## HfB2 (hafnium diboride) (P6/mmm), N_i, in equilibrium with NH3 and H2 at 1 bar each, compound phases excluded
r2SCAN results
remark: not checked against measurements
log₁₀ c_eq (dissolved N atoms per host atom, T = 100 °C): -57.6
log₁₀ c_eq (dissolved N atoms per host atom, T = 400 °C): -31.3
log₁₀ c_eq (dissolved N atoms per host atom, T = 800 °C): -18.9

## Ta2AlC (P63/mmc), N_i, in equilibrium with N2 at 1 bar, compound phases excluded
r2SCAN results
remark: not checked against measurements; beyond the dilute limit, so only a formal value
log₁₀ c_eq (dissolved N atoms per host atom, T = 100 °C): 16.3
log₁₀ c_eq (dissolved N atoms per host atom, T = 400 °C): 6.7
log₁₀ c_eq (dissolved N atoms per host atom, T = 800 °C): 2.3